Compound & Space group & System & Method & Remark & B 1s core-electron binding energy shift (ΔCEBE) relative to the pristine lattice [eV] & Initial-state B 1s binding-energy shift with respect to the pristine crystal [eV] & Core-hole screening component of the boron 1s XPS chemical shift vs. the defect-free crystal [eV] \\
\hline
h-BN & P63/mmc & N on B's site, at the measured lattice, charge 0, atom: B with 3 N at 1.44 to 1.45 Å, 2.5 Å from the defect & r2SCAN ΔSCF & such values missed their lab check, which had only other elements & 0.10 & 0.20 & -0.10 \\